At the ωB97M-V//ωB97X-D3(BJ) level, gaseous AuBr3 (name: gold tribromide) shows a change in the anion's energy on relaxing from the neutral's geometry of -0.33 eV.

At the RPBE on rescaled r2SCAN geometries level, an unsupported 1.09-nm-thick nanosheet with (110) faces, made of Ir in #225 (8-layer slab at 300 K, current in the [1-10] direction) (remark: not checked against measurements; a lower magnetic state may have been missed; functionals differ widely on its moments) shows a ballistic conductance per width of 23.3 G₀/nm, a ballistic conductance per cross-sectional area of 1.64 ×10¹⁵ S/m², a ratio to the bulk's ballistic conductance per area of 0.822 and a ratio to the bulk's conductivity (at the same constant relaxation time) of 0.562.

According to LAK + Boltzmann transport with a constant mean free path, W2NiP3 (tungsten nickel phosphide) in #12 (r2SCAN-optimized geometry with lattice parameters b < c < a) (remark: not checked against measurements) has a transverse orbital magnetoresistance Δρ/ρ (averaged over three axes, with field times mean free path at 100 T nm) of 2.4 %, a transverse orbital magnetoresistance Δρ/ρ (averaged over three axes, with field times mean free path at 1000 T nm) of 68 %, a longitudinal orbital magnetoresistance Δρ/ρ (averaged over three axes, with field times mean free path at 100 T nm) of 1.6 % and a longitudinal orbital magnetoresistance Δρ/ρ (averaged over three axes, with field times mean free path at 1000 T nm) of 34 %.

According to HSE06 on r2SCAN geometries, an H atom (neighbours Zn at 1.75 Å (which has 3 O), In at 2.11 Å (5 O), Zn at 2.20 Å (4 O); nearest O at 2.74 and 2.93 Å) at an O vacancy holding one H (charge 0; as H on metal; the missing O was bonded to 1 In and 3 Zn; nearest metals Zn at 1.9 Å, Zn at 2.2 Å, In at 2.2 Å, Zn at 2.4 Å and Zn at 3.2 Å) in amorphous In-Ga-Zn oxide (In:Ga:Zn = 2:1:3) (remark: a learned potential made the glass; it may ionize in a larger cell; this form is never the stable one in HSE06) has a net s spin on the atom (in its PAW sphere) of 0.003 electrons.

At the transition-state theory on HSE06-D3(BJ)//r2SCAN+rVV10 level, the reaction O-H* + Ru(EtCp)2 → O-Ru(EtCp)* + EtCpH (Ru(EtCp)2 = bis(ethylcyclopentadienyl)ruthenium) at a full inhibitor layer of (dimethylamino)trimethylsilane (bound by SiMe3(NMe2) + H* → SiC3H9* + C2H7N; 3.4 per nm²) on a-InGaZnO4 (6.9 OH/nm²) (1.16 nm² supercell, gas pressure 10 Pa) (remark: not checked against measurements; from a constrained structure, not a true saddle; one patch of a glass that a learned potential made; the slab has a lower form; with estimated vibrations) shows a log10 of the reaction probability per collision (250 °C) of -50.9.

According to rev-vdW-DF2, the reaction TiI2* → TiI* + I* on N/Ti-terminated TiN(100) (remark: this method missed its lab check; the saddle has no imaginary mode on a rigid slab) has an activation barrier from the adsorbed reactant of 1.30 eV.

According to scalar-relativistic PBE0, an isolated system of one neutral sodium atom and one neutral argon atom (classical trajectories on the repulsive branch of the lowest potential curve found, at the stated c.m. energy) (remark: not checked against measurements) has a momentum-transfer cross section (at 100 eV) of 2.84 Å², a momentum-transfer cross section (at 300 eV) of 1.45 Å², a momentum-transfer cross section (at 1000 eV) of 0.669 Å² and a momentum-transfer cross section (at 3000 eV) of 0.268 Å².

According to LC-ωPBE-D3(BJ)/SMD//B3LYP-D4 with no outer waters and a literature proton hydration energy, the aqueous half-reaction [Cu(C2H4NO2)2(H2O)] + e⁻ ⇌ [Cu(C2H4NO2)2]⁻ + H2O (ligand, in any protonation state: glycinate) (remark: the same calculation in ωB97M-V/SMD missed its lab check; the method's mean absolute error on like measurements is 0.44 V) has a standard reduction potential vs SHE of -0.28 V.